Calculated properties

rhombohedral RuPdO$_{2}$ (space group R$\bar{3}$m) was studied in vdW-DF-cx, where its mean atomic volume equals 11.3 Å³/atom.

trigonal Ca$_{2}$CuZn$_{6}$ (space group P$\bar{3}$m1) was studied in HSE06 (remark: doubtful), where its electronic DOS in a window of about ±0.2 eV centered on the Fermi energy equals 0.324 states/eV per atom.

Within r2SCAN+rVV10, rhombohedral BiSbSeTe$_{2}$ (space group R$\bar{3}$m) is found to have an E$_{f}$ of -0.27 eV per atom.

Within LDA, PbO (space group I4/m) (+3.6% shear strain between [100] and [001]) (remark: without LO-TO splitting) is found to have a highest-frequency Γ mode without LO–TO splitting of 505 1/cm.

Within WC, orthorhombic Ag$_{2}$CuAl (space group Imm2) (remark: doubtful: it includes the strain energy of another functional's geometry) is found to have an E$_{f}$ of -0.08 eV per atom.

Within r2SCAN+D3(BJ)-ATM, rhombohedral potassium azide (space group R$\bar{3}$m) (+2.25% shear strain between [1-100] and [11-20]) is found to have a lowest optical-branch frequency at the BZ center (negative for an imaginary mode) of 125.3 1/cm, an orientationally averaged electronic relative permittivity ε$_{r}$,∞ of 2.165 and a zero-frequency electronic refractive index (directional average) of 1.471. When unstrained KN3 (I4/mcm) is measured, the electronic permittivity is 2.3.

MgCdZn2Te3S (space group Cm) was studied in SevenNet-0+D3(BJ) (machine-learned potential), where its E$_{f}$ equals -0.58 eV per atom.

Within SCAN, Sc2TeS (space group P63/mmc) (-3.6% biaxial strain in the (0001) plane) is found to have an electronic DOS in a window of about ±0.2 eV centered on the Fermi energy of 0.286 states/eV per atom, an energy relative to the unstrained structure of 23.61 meV/atom and a ⟨σ$_{∥}$⟩ (tension positive) of -5.073 GPa.

Ta2NbMoP4 (space group Pmm2) was studied in PBEsol, where its mean atomic volume equals 15.2 Å³/atom.

monoclinic KNaIn$_{2}$Br$_{4}$ (space group P2/m) was studied in r2SCAN, where its mean atomic volume equals 34.0 Å³/atom.

orthorhombic HfTi$_{2}$Ru$_{3}$Al$_{6}$ (space group Imm2) was studied in MGGAC, where its computed band-gap energy equals 0.64 eV.

rhombohedral Zr$_{2}$Cu$_{3}$In$_{2}$ (space group R$\bar{3}$m) (on the lattice of Zr2Ir3In2) was studied in r2SCAN, where its electronic DOS in a window of about ±0.2 eV centered on the Fermi energy equals 0.634 states/eV per atom.

orthorhombic Sr$_{2}$Mn$_{4}$PbGe$_{3}$ (space group Amm2) was studied in PET-OMat-S (machine-learned potential), where its VRH shear modulus G equals 25.17 GPa, its Hill Young's modulus E$_{H}$ equals 58.37 GPa, its VRH Poisson's ratio equals 0.160, its polycrystalline P-wave velocity equals 3.111 km s⁻¹, its transverse sound velocity v$_{t}$ of the polycrystalline aggregate equals 1.980 km s⁻¹ and its Θ$_{D}$ (elastic) equals 234.1 K.

orthorhombic Mg$_{6}$La$_{4}$LiAg (space group Fmm2) was studied in PBEsol, where its E$_{f}$ equals -0.10 eV per atom.

tetragonal Nb$_{2}$Al (space group I4/mmm) was studied in PBEsol, where its mean atomic volume equals 17.0 Å³/atom.

tetragonal Ti$_{5}$Ni$_{3}$ (space group P4/mmm) was studied in r2SCAN, where its E$_{f}$ equals -0.30 eV per atom.